DFT results

| formula | space group | case | method | remark | calculated energy band gap [eV] | experiment |
|---|---|---|---|---|---|---|
| As2CsO7V | #5 | +4.5% (010) biaxial strain, out-of-plane dimension fixed | CAM-B3LYP | - | 6.79 | - |
| CuFeS2 | I-4 | +1.5% uniaxial strain along [001] | PBEsol+DMFT | - | 0.00 | unstrained CuFeS2 (chalcopyrite, I-42d): band gap 0.53 eV (298 K) |
| InMnRh2 | #123 | - | rMS-RPBEl | - | 0.00 | - |
| MgAg2ZrSe4 | I-4 | +2.4% biaxial strain in the (001) plane | GGA-PBEsol | - | 1.47 | - |
| Ti2Cl3Br3 | Amm2 | - | DFT-LDA | doubtful: the gap is so narrow that the bands may be crossed or inverted | 0.04 | - |
| CaYCu2Ga4 | Amm2 | - | GGA-PBEsol | - | 0.00 | - |
| HgZnSSe | P63mc | - | HSE | - | 1.27 | - |
| carbon diselenide (CSe2) | #136 | starting from the P42/mnm structure | DFT-LDA | - | 2.04 | - |
| C19H14F6N2 | #2 | under 1 GPa | r2SCAN+D3(BJ) | - | 1.86 | - |
| C2LuNi | #129 | using the ScNiC2 cell parameters | HSE | - | 0.00 | - |
| BaAuZn2Ge | I4mm | - | r²SCAN | - | 0.00 | - |
| tetragonal Ge3Nb5 | - | under 15 GPa | HSEsol | - | 0.00 | Ge3Nb5 (I4/mcm) at ambient pressure: band gap 0 eV (a metal, no gap) |
| SeTeW | #12 | C2/m atomic arrangement with 55% mixed pairs | HSE06+D3(BJ) | - | 1.27 | - |
| H6RbTa | #67 | under 2.5 GPa | r2SCAN+D3(BJ) | - | 0.00 | - |
| UNi4Zn | F-43m | +0.8% biaxial strain in the (001) plane | HSE | - | 0.00 | - |
| Cu3PdPt | #44 | using the PtPdNi3 cell parameters | HSE | - | 0.00 | - |
| Al6PSb5 | #47 | under 3 GPa | HSE | - | 0.00 | - |
| Al3BInSb5 | #160 | - | r2SCAN+rVV10 | - | 0.00 | - |
| C10H14N4NiO10 | #2 | - | HSE | - | 4.11 | - |
| C8H20AuF6N4P | #12 | under 1 GPa | HSE06+D3 | - | 4.72 | - |
| Ca2Cu2Zn | Immm | - | HSE | - | 0.00 | - |
| PtTi | #166 | - | HSE | - | 0.00 | - |
| C18H14O2Se2 | P-1 | at 1 GPa | GLLB-SC | - | 0.95 | - |
| diarsenic trisulfide (As2S3) | #2 | under uniaxial strain of +1% in the [010] direction | HSE06+D3 | - | 2.84 | unstrained As2S3 (amorphous): optical gap 2.32 eV (Tauc plot) |
| B2 InLa | - | - | HSEsol+SOC | - | 0.00 | - |
| AgCo2Mg6 | #164 | - | r²SCAN | - | 0.00 | - |
| GeSSnTe | #6 | under uniaxial strain of -1.5% in the [010] direction | GGA-PBEsol | - | 0.29 | - |
| S2Se4Ti2W | #156 | using the WMo2S2Se4 cell parameters | HSE06+D3(BJ) | - | 0.40 | - |
| Ga2Se7Si2 | #12 | - | HSEsol | - | 0.56 | - |
| HgSeTe4Zn4 | #8 | under 3 GPa | vdW-DF-cx | - | 0.72 | - |
| AuS2Cl | C2221 | - | SCAN+rVV10 | - | 1.19 | - |
| BaGe2Pt | #166 | - | HSEsol | - | 0.00 | - |